SrTiSb (I4/mmm)
functional: HSE06
DOS within ~0.2 eV of EF: 0.613 states/eV per atom

Y4BNS2 (P2/m)
functional: rVV10
DOS within ~0.2 eV of EF: 0.201 states/eV per atom

Cu3Au-type Pt3Sn, (001)-plane biaxial strain: +1%
functional: PBEsol+SOC
DOS within ~0.2 eV of EF: 0.330 states/eV per atom
average band velocity magnitude at EF: 2.497 10⁵ m/s

Zr3AgZn2 (P4/mmm), (001)-plane biaxial strain: +0.8%
functional: r2SCAN
DOS within ~0.2 eV of EF: 0.632 states/eV per atom
E(ε) − E(0): 0.560 meV atom⁻¹
average in-plane stress (σxx + σyy)/2 (tensile > 0): 0.592 GPa